| crystal | space group | system | functional | remark | result | measured |
|---|---|---|---|---|---|---|
| Mg replacing one Si atom at a depth of 3.1 Å in Ni-terminated δ-Ni2Si(100) | - | indices refer to a cell with b < a < c | RPBE on rescaled rev-vdW-DF2 geometries | the same calculation in rev-vdW-DF2 missed its lab check on pure metals; the clean slab may be magnetic | substitutional formation energy E_form (Mg supplied by solid magnesium, Si removed to solid silicon) 1.48 eV | - |
| β-Si3N4 | - | point defect P_{Si}, charge -2, spin 1/2, about C1 symmetry, nucleus: N with 2 Si at 1.73 Å and 1 P at 1.76 Å, 1.76 Å from the atom with the most spin | DD-PBE0 on HSE06 geometries | this charge is never the stable one | ¹⁴N isotropic hyperfine coupling constant 1.03 MHz; ¹⁴N dipolar HFCC A_dip (A∥ = A_iso + 2A_dip) 2.60 MHz; ¹⁴N nuclear quadrupole coupling constant -2.96 MHz; local spin population from Voronoi analysis 0.057 electrons | - |
| the gas-phase ligand exchange SnCl4 + BH3 → SnHCl3 + BH2Cl | - | - | ωB97X-D3(BJ) | - | ΔrS(298 K, 1 bar) 26.4 J/(mol K); ZPE contribution to the enthalpy of reaction 2.0 kJ/mol | - |
| aqueous [ZrF2(OH)2(H2O)2] complex | - | distorted octahedral, S = 0 | ωB97M-V/SMD//B3LYP-D4 with no outer waters | - | Wiberg bond order of the Zr–F bond 0.62; Wiberg bond index (WBI) between Zr and the hydroxo ligand 0.90; zirconium–water Wiberg bond order (WBO) 0.28 | - |
| a free-standing (0001) film of 10 cation layers cut from wurtzite (P63mc) AlN | - | 2×2 cell, with 3 × (F⁻ added on the positive face and H⁺ added on the negative face) per 33 Å² cell | LDA on r2SCAN+rVV10 geometries | not checked against measurements | surface energy σ (mean of both faces, relative to the crystal and free HF at 0 K) -0.06 J/m²; energy relative to bulk wurtzite (P63mc) and isolated HF at 0 K -6.3 meV per cation; ΔE per surface charge pair added by HF uptake, vs. the bare slab (negative if favorable) -5.421 eV | - |
| gaseous Nb(NH2)2⁻ | - | triplet, anion of: diamidoniobium | r2SCAN-D4//ωB97X-D3(BJ) | the singlet is spin-contaminated, so the true gap is probably about twice this | electronic energy of the singlet state with respect to the triplet state 0.13 eV | - |
| interstitial H in amorphous In-Ga-Zn-O with an In:Ga:Zn atomic ratio of 2:1:3 | - | - | HISS | a learned potential made the glass; not checked against measurements; some of its traps are shallow in r2SCAN, and may ionise in a larger cell | std. dev. over samples of the +1/-1 transition energy level, most stable site for each charge 0.26 eV | - |
| BOC(CH3)(CHC(CH3)(O))* on Rh(111) | - | - | optB88-vdW//rev-vdW-DF2 | the same calculation in rev-vdW-DF2 missed its lab check | E_form using BH3, H2O, CH4 and H2 gases as references 1.87 eV | - |
| one added water molecule (whole or as two hydroxyls) in amorphous In-Ga oxide (In:Ga = 1:1) | - | at a site beside a void where it rests at charge 0 as two hydroxyls, with O bonded to In at 2.16 Å, In at 2.16 Å, Ga at 2.17 Å, and O bonded to Ga at 2.09 Å, In at 2.18 Å | DD-PBE0 | a learned potential made the glass; not checked against measurements, and a related check on crystals missed; one site in one model | energy of the hydroxyl pair with respect to the undissociated molecule -0.07 eV | - |
| (Zn, Sb) co-doped anatase TiO2 (1 Zn_Ti + 2 Sb_Ti in 8 f.u.) | - | lowest-energy config. found, stress = 0, SG P2, ideal anatase axes, a ≤ b, single domain, const. strain, T = 0 K | r2SCAN+rVV10 with PBEsol's Born charges and ε∞ | this method missed its lab check | average total (electronic + ionic) dielectric constant 26.3; static relative permittivity along the a axis 30.4; zero-frequency dielectric constant for E ∥ b 30.4; static dielectric constant along c 18.2 | - |
| 4H-SiC | - | nearest-neighbor N_{C}–N_{i} pair, 4H polytype, charge +1, spin 1/2, on the quasi-cubic site of C, about Cs symmetry, nucleus: N with 1 C at 1.38 Å and 2 Si at 1.67 to 1.72 Å, part of the defect, 1.38 Å from the atom with the most spin | PBEsol on HSE06 geometries | - | ¹⁴N isotropic hyperfine coupling constant -2.70 MHz; ¹⁴N dipolar HFCC A_dip (A∥ = A_iso + 2A_dip) 4.25 MHz; ¹⁴N nuclear quadrupole coupling constant -3.10 MHz; local spin population from Voronoi analysis 0.075 electrons | - |
| pristine NiAl(110) | - | Cl atom (in Cl4W; bonded to W, and to Al of the surface; one of 4 alike) of reacted WCl6 (split into Cl4W (on Al and Ni) and 2 × Cl (on Al and Ni)), θ = 1.08 nm⁻² | PBEsol ΔSCF on r2SCAN+rVV10 geometries | its lab check passed, but had no case like this; other products may be lower | binding energy Eb of the chlorine 2p3/2 level with respect to the Fermi energy after calibration to one experimental line 198.92 eV | - |
| N on O's site in a stack of monoclinic HfO2(010) between TiN(001) electrodes | - | 10.0 Å from the electrode's outer plane at interface 1, in the monoclinic HfO2, at a site bonded to 3 Hf, 9.4×10¹³ per cm² | r2SCAN | one site in one model | charge state q(EF = EF,electrode) -1 e; electron transfer to the electrode from the defect (QTAIM/Bader), number of electrons -0.43; Bader partial charge of N -1.66 e; shortest interatomic distance from the N atom to a bonded neighbor, Hf 1.97 Å | - |
| α-cristobalite SiO2(101) with 4.9 Q³ silanols/nm² | - | C atom (in C6H18N3Zr; bonded to 3 H and N; one of 6 alike) of the adsorbed product of the step O-H* + Zr(NMe2)4 → O-Zr(NMe2)3* + HNMe2, θ = 0.61 nm⁻² | r2SCAN ΔSCF on r2SCAN+rVV10 geometries | not checked against measurements; the product may have lower forms | carbon 1s binding energy minus that of carbon bonded to 3 hydrogen atoms and one nitrogen atom in gaseous Zr(NMe2)4 -0.32 eV; initial-state contribution to the C 1s core-level shift relative to C bonded to 3 H and N in gas-phase Zr(NMe2)4 0.34 eV; final-state (screening) part of the C 1s shift (relative to C bonded to 3 H and N in gaseous Zr(NMe2)4) -0.66 eV | - |
| the reaction Al(CH3)2I* → Al(CH3)2* + I* on Mo(110) | - | - | r2SCAN+rVV10//rev-vdW-DF2 | the same calculation in rev-vdW-DF2 missed its lab check; the path may rise further; only an estimate, as no saddle converged; a reactant or product has no intact minimum | ETS − E(gas-phase reactant) -0.95 eV | - |
| scandium at the (10-12)[1-210] symmetric tilt grain boundary in hcp ruthenium | - | 0.69 nm² per solute atom | RPBE | the same calculation in r2SCAN missed its lab check | segregation energy at the preferred site with respect to the substitutional position in bulk Ru (negative = exothermic) -0.82 eV | - |
| Sc3TlB | Pm-3m | r2SCAN structure | PBEsol + Boltzmann transport with a constant mean free path | the same calculation in r2SCAN missed its lab check | ordinary RH (295 K, B → 0) 5.05 ×10⁻¹⁰ m³/C | - |
| tetragonal Hf0.5Zr0.5O2 (P42/nmc) whose cation sites are 6.25% Y and 3.12% Ti and whose O sites are 1.56% vacant for charge compensation | - | fully relaxed, single Zr15Hf14Y2TiO63 SQS | r2SCAN+rVV10 | not checked against measurements | average high-frequency dielectric constant ε∞ 4.91 | - |
| Al+Mo co-substituted ZrO2 with the tetragonal P42/nmc structure (cation-site fractions: 12.5% Al, 6.25% Mo) | - | fully relaxed, single Zr26Al4Mo2O64 SQS | r2SCAN+rVV10 | the tetragonal cell is distorted, and is tetragonal only on average | ⟨Z*⟩ of Al 3.30 e; ⟨Z*⟩ of Zr 5.36 e; ⟨Z*⟩ of Mo 6.22 e; ⟨Z*⟩ of O -2.58 e | - |
| single interstitial Cu atom in a-HfO2 | - | q = 0, average of the lowest-energy sites of the cells | r2SCAN | not checked against measurements; a learned potential made the glass; charge or spin leaves the guest in some cells; the glass settled further in some cells | heat of solution relative to bulk Cu 2.45 eV; solution energy referenced to the isolated Cu atom -1.44 eV | - |
| ZrAl3 | I4/mmm | (103) surface, outer planes as cut: Al/Zr/Al/Zr at depths of 0.0/0.4/0.8/1.3 Å, axes: 4.0 × 4.0 × 17.3 Å | optB88-vdW//rev-vdW-DF2 | not checked against measurements | work function 4.09 eV | ZrAl3 (phase not stated): work function = 3.31 eV (1400 K, approximate) |
| Ir | Fm-3m | random substitution of iridium by silicon, 2.9 for every 100 atomic sites of the perfect crystal | r2SCAN on PBEsol geometries | - | Fermi-level DOS per atom 0.84 states/(eV atom) | - |
| aqueous conversion of [CoF4(H2O)2]²⁻ (octahedral, quartet) to [CoF4]²⁻ (tetrahedral, quartet) | - | H₂O(l) used to balance the equation | ωB97M-V/SMD//B3LYP-D4 with 12 explicit outer waters and a learned potential's vibrations | not checked against measurements; unsure by about 10 kJ/mol | standard Gibbs energy change (ΔG°, 25 °C) 18.0 kJ/mol | - |
| Si2N2O | Cmc21 | F on O's site next to a vacancy of N, charge +1, spin 1/2, about C1 symmetry, nucleus: Si with 2 N at 1.72 to 1.73 Å, 2.65 Å from the atom with the most spin | DD-PBE0 on HSE06 geometries | this charge is never the stable one | local spin population from Voronoi analysis 0.191 electrons | - |